Ba3Si4P6 (P2_1/m, No. 11) was studied in HSE06+SOC, where its ratio of electrical conductivity to relaxation time along the highest-conductivity axis at 600 K without doping equals 0.00022 ×10¹⁸ per Ω m s, its ratio of electrical conductivity to relaxation time along the highest-conductivity axis at 900 K without doping equals 0.015 ×10¹⁸ per Ω m s, its electrical conductivity divided by relaxation time (undoped, second-best conducting axis, 600 K) equals 7.6e-05 ×10¹⁸ per Ω m s, its electrical conductivity divided by relaxation time (undoped, second-best conducting axis, 900 K) equals 0.0048 ×10¹⁸ per Ω m s, its σ_3/τ (undoped, 600 K) equals 6.7e-05 ×10¹⁸ per Ω m s and its σ_3/τ (undoped, 900 K) equals 0.0033 ×10¹⁸ per Ω m s. CaCo2As2 (I4/mmm) was studied in PBEsol, where its current-weighted MFP at 300 K equals 6.5 nm and its current spin polarization (majority spin positive) equals -6 %. Within r2SCAN+rVV10, Sr5As2OS (P4/mmm) is found to have a vibrational contribution to the free energy at 50 K of 25 meV/atom, a vibrational contribution to the free energy at 100 K of 19 meV/atom, a vibrational contribution to the free energy at 200 K of -6 meV/atom, a vibrational contribution to the free energy at 298 K of -43 meV/atom, a vibrational contribution to the free energy at 600 K of -198 meV/atom and a vibrational contribution to the free energy at 1000 K of -463 meV/atom. Within HSE06+SOC, holes in Li8N2Se (I41md) is found to have a maximum power factor divided by relaxation time at 300 K of 18 ×10¹⁰ W/(m K² s), a maximum power factor divided by relaxation time at 600 K of 26 ×10¹⁰ W/(m K² s) and a maximum power factor divided by relaxation time at 900 K of 27 ×10¹⁰ W/(m K² s).